First-principles data

## HfO$_{2}$ (space group Pca2$_{1}$), Zr atom occupying a Hf lattice site adjacent to a C atom occupying an O lattice site, charge -1, spin 1/2, on the O site with 4 Hf at a mean 2.18 Å, about C1 symmetry, nucleus: O with 4 Hf at 2.12 to 2.27 Å, 2.53 Å from the atom with the most spin
HSE06 hybrid DFT results
remark: this charge is never the stable one; the electron may be partly the host's own
¹⁷O Fermi contact term: -33.0 MHz
anisotropic ¹⁷O hyperfine coupling constant b (A∥ = a + 2b): -10.2 MHz
quadrupolar coupling constant χ of oxygen-17: -1.13 MHz
asymmetry of the EFG tensor: 0.83
spin density integrated over the atom's Voronoi cell: 0.065 electrons
N$_{s}$↑ − N$_{s}$↓ in the atom's PAW sphere: 0.004 electrons

## alpha-Al2O3 (space group R-3c), Y on Al's site next to Y on Al's site, charge +1, spin 1/2, about C1 symmetry, nucleus: O with 4 Al at 1.86 to 1.99 Å, 2.57 Å from the atom with the most spin
PBEsol on HSE06 geometries results
¹⁷O Fermi contact term: -4.25 MHz
anisotropic ¹⁷O hyperfine coupling constant b (A∥ = a + 2b): -11.1 MHz
quadrupolar coupling constant χ of oxygen-17: 1.50 MHz
spin density integrated over the atom's Voronoi cell: 0.068 electrons

## rutile TiO2 (space group P42/mnm), Co on Ti's site, charge -1, spin 2, about D2h symmetry, nucleus: O with 2 Ti at 1.93 to 1.94 Å and 1 Co at 1.97 Å, 1.97 Å from the atom with the most spin, mean of 2 alike
r2SCAN on HSE06 geometries results
remark: the ground state is unsure; in a test radical the isotropic part was over 25% off the all-electron value
¹⁷O Fermi contact term: -17.8 MHz
anisotropic ¹⁷O hyperfine coupling constant b (A∥ = a + 2b): -2.37 MHz

## monoclinic ZrO$_{2}$ (space group P2$_{1}$/c), vanadium atom occupying a Zr lattice site, charge 0, spin 1/2, about C1 symmetry, nucleus: O with 3 Zr at 2.07 to 2.17 Å, 2.69 Å from the atom with the most spin
r2SCAN on HSE06 geometries results
remark: in a test radical the isotropic part was over 25% off the all-electron value
¹⁷O Fermi contact term: -5.68 MHz
anisotropic ¹⁷O hyperfine coupling constant b (A∥ = a + 2b): -1.30 MHz

## hafnon (HfSiO$_{4}$), Si on the Hf site adjacent to a B atom occupying a Si lattice site, charge -2, spin 1/2, about Cs symmetry, nucleus: O with 1 Si at 1.60 Å and 1 Hf at 2.17 Å, 2.28 Å from the atom with the most spin
DD-PBE0 on HSE06 geometries results
¹⁷O Fermi contact term: -116 MHz
anisotropic ¹⁷O hyperfine coupling constant b (A∥ = a + 2b): -8.27 MHz
quadrupolar coupling constant χ of oxygen-17: 2.89 MHz
spin density integrated over the atom's Voronoi cell: 0.070 electrons

## ZrHfO$_{4}$ (space group Pc), W atom occupying a Hf lattice site adjacent to a La atom occupying a Zr lattice site, polar orthorhombic phase, Hf and Zr in alternate (001) planes, charge -3, spin 1, about C1 symmetry, nucleus: O with 1 Hf at 2.02 Å, 1 W at 2.10 Å and 1 La at 2.40 Å, 2.1 Å from the atom with the most spin
r2SCAN on HSE06 geometries results
remark: in a test radical the isotropic part was over 25% off the all-electron value
¹⁷O Fermi contact term: -5.20 MHz
anisotropic ¹⁷O hyperfine coupling constant b (A∥ = a + 2b): 2.20 MHz

## α-quartz SiO$_{2}$, Te atom occupying an O lattice site, charge +1, spin 1/2, about C1 symmetry, nucleus: O with 2 Si at 1.59 to 1.63 Å, 3.19 Å from the atom with the most spin
HSE06 hybrid DFT results
¹⁷O Fermi contact term: -1.03 MHz
anisotropic ¹⁷O hyperfine coupling constant b (A∥ = a + 2b): -2.58 MHz
quadrupolar coupling constant χ of oxygen-17: -5.23 MHz
asymmetry of the EFG tensor: 0.27
spin density integrated over the atom's Voronoi cell: 0.017 electrons
p-projected spin magnetization within the atom's PAW sphere: 0.011 electrons

## MgO, Na atom occupying a Mg lattice site adjacent to a Ga atom occupying a Mg lattice site, charge -1, spin 1/2, about C2v symmetry, nucleus: O with 5 Mg at 2.05 to 2.12 Å and 1 Ga at 2.19 Å, 2.19 Å from the atom with the most spin, mean of 2 alike
HSE06 hybrid DFT results
remark: this charge is never the stable one
¹⁷O Fermi contact term: -122 MHz
anisotropic ¹⁷O hyperfine coupling constant b (A∥ = a + 2b): -10.6 MHz
quadrupolar coupling constant χ of oxygen-17: -1.06 MHz
asymmetry of the EFG tensor: 0.02
spin density integrated over the atom's Voronoi cell: 0.075 electrons
N$_{s}$↑ − N$_{s}$↓ in the atom's PAW sphere: 0.013 electrons

## ZnO, In atom occupying a Zn lattice site adjacent to an Ag atom occupying a Zn lattice site, charge +1, spin 1/2, about C1 symmetry, nucleus: O with 4 Zn at 1.97 to 2.01 Å, 3.06 Å from the atom with the most spin
PBEsol on HSE06 geometries results
¹⁷O Fermi contact term: -10.7 MHz
anisotropic ¹⁷O hyperfine coupling constant b (A∥ = a + 2b): -2.35 MHz
quadrupolar coupling constant χ of oxygen-17: 0.69 MHz
spin density integrated over the atom's Voronoi cell: 0.016 electrons

## bixbyite Y$_{2}$O$_{3}$, Zr atom occupying an Y lattice site, charge 0, spin 1/2, on the Y site with 6 O at a mean 2.28 Å, about C3 symmetry, nucleus: O with 4 Y at 2.24 to 2.31 Å, 4.09 Å from the atom with the most spin, mean of 3 alike
PBEsol on HSE06 geometries results
¹⁷O Fermi contact term: -8.59 MHz
anisotropic ¹⁷O hyperfine coupling constant b (A∥ = a + 2b): -1.78 MHz
quadrupolar coupling constant χ of oxygen-17: -0.80 MHz
spin density integrated over the atom's Voronoi cell: 0.037 electrons

## argutite (GeO$_{2}$), Ni atom occupying a Ge lattice site, charge -1, spin 1/2, about D2h symmetry, nucleus: O with 2 Ge at 1.81 Å and 1 Ni at 2.00 Å, 2.0 Å from the atom with the most spin, mean of 2 alike
HSE06 hybrid DFT results
¹⁷O Fermi contact term: -88.0 MHz
anisotropic ¹⁷O hyperfine coupling constant b (A∥ = a + 2b): -11.3 MHz
quadrupolar coupling constant χ of oxygen-17: 7.65 MHz
asymmetry of the EFG tensor: 0.45
spin density integrated over the atom's Voronoi cell: 0.065 electrons
N$_{s}$↑ − N$_{s}$↓ in the atom's PAW sphere: 0.010 electrons